Calculated properties

Ag₃Al₄(112̄0) [R3̄m], 7.4 Å thick film / r²SCAN / vacuum work function: 4.3 eV
IrRh₂In₄(101̄1) [R3̄m], 11.5 Å thick film / SCAN+rVV10 / vacuum work function: 4.3 eV
ScAlGe(100) [C2/m], 16.4 Å thick film / HSE12+SOC / vacuum work function: 3.5 eV
Ca2AlF8 [C2/m], (100) surface, 8.8 Å film / mBEEF / vacuum work function: 8.2 eV
V3W2Mo3 [Immm], (010) surface, 6.5 Å film / HSE06 / vacuum work function: 4.9 eV
WCrB [Immm], (100) surface, 4.6 Å film / HSE06 / vacuum work function: 4.4 eV
Zr₅C₂N₃(110) [I4/mmm], 6.9 Å thick film / LDA (remark: doubtful) / vacuum work function: 3.3 eV
Cu₃Zn(111) [Pm3̄m], 4.2 Å thick film / HSE06 (remark: doubtful) / vacuum work function: 4.3 eV